DFT results

Crystal  Space group  System  Functional  Result  observed
Os3Ge  #221  -  DFT (PBEsol)  density 18.82 g/cc; avg. NN distance rNN 2.717 Å; lattice parameter along the a axis 3.843 Å; average nearest-neighbor distance at the 12-coordinate Os site 2.717 Å  -
CsCl-type GaRu  -  (001)-plane biaxial strain: +1.5%  DFT (r2SCAN)  density 10.35 g/cc; avg. NN distance rNN 2.611 Å; shortest Ga–X distance (X in the first shell) 2.611 Å; maximum first-shell bond length around gallium 2.611 Å; lattice strain perpendicular to the (001) planes -1.507 %  -
Au2Pd6Re  #12  -  DFT (PBEsol)  density 15.05 g/cc; avg. NN distance rNN 2.709 Å; lattice parameter along the a axis 8.755 Å; lattice parameter b 3.920 Å; length of lattice vector c 8.274 Å; β angle of the conventional unit cell 108.7 °  -
ZrO2  Pbcn  -  DFT (r2SCAN)  density 5.475 g/cc; avg. NN distance rNN 2.047 Å; lattice parameter along the a axis 4.999 Å; lattice parameter b 5.717 Å; length of lattice vector c 5.231 Å; average nearest-neighbor distance at the 6-coordinate Zr site 2.115 Å  ZrO2 (baddeleyite, P21/c): density = 5.69 g/cm³ (pigment, specific gravity)